With HSE06, we obtain for the (100) face of Co8Rh (space group I4/mmm) (film thickness 3.7 Å) (remark: doubtful: it includes the strain energy of another functional's geometry) a specific surface energy of 2.1 J/m2. Calculations on neutral antisite Al on the As sublattice (site 2 of 3) in Al5As3InN3 (space group Cm) (36-atom supercell) with PBEsol yield a density of electronic states g(E) within roughly 0.4 eV on either side of the Fermi level of 0.136 states/eV per atom. Calculations on the (001) face of Ni4O5Zn (space group Immm) (film thickness 14.6 Å) with HSEsol (remark: not the ground state) yield a largest atomic spin magnetic moment of 1.746 μ_B. With r2SCAN, we obtain for a neutral missing Sr atom in F6SnSr (space group R-3) (32-atom supercell) a total spin magnetic moment of the cell of 2 μ_B and a largest atomic spin magnetic moment of 0.266 μ_B. Calculations on a Ru atom occupying a Cu lattice site in copper zinc tin sulphide (Cu2ZnSnS4) (space group I-42m) (1/8 substitution) with CAM-B3LYP yield a calculated maximum gap around the Fermi energy of 3.538 eV, a calculated energy of the lowest unoccupied state relative to the highest occupied state of 3.538 eV, a total spin magnetic moment of the cell of 3 μ_B and a largest atomic spin magnetic moment of 2.164 μ_B. Calculations on the (10-10) face of rubidium iron molybdate (RbFeMo2O8) (space group P-3) (film thickness 4.9 Å) with PBEsol (remark: not the ground state) yield an E_vac − E_CBM of 6.2 eV. With r2SCAN, we obtain for an In atom occupying an Y lattice site in yttrium hexaboride (YB6) (space group Pm-3m) (1/8 substitution) a density of electronic states g(E) within roughly 0.4 eV on either side of the Fermi level of 0.106 states/eV per atom. Calculations on La3PSe2 (space group Immm) with PBEsol yield a Debye temperature from elastic constants of 284.5 K. Calculations on Cr2S6Ti (space group C2/m) with HSE06 yield a largest atomic spin magnetic moment of 2.814 μ_B. Calculations on the neutral Hf self-interstitial in BC3Hf4 (space group Pm-3m) (32-atom supercell) with PBEsol yield a density of electronic states g(E) within roughly 0.4 eV on either side of the Fermi level of 0.185 states/eV per atom. With OFR2, we obtain for a H atom occupying a N lattice site (site 1 of 2) in CN2Ta3 (space group P-6m2) (1/16 substitution) (remark: doubtful: it includes the strain energy of another functional's geometry) a substitution energy of 4.2 eV. Calculations on the (11-20) face of Cd4S4SeZn (space group R3m) (film thickness 8.2 Å) with PBEsol+U (remark: doubtful: it includes the strain energy of another functional's geometry) yield a specific surface energy of 0.4 J/m2.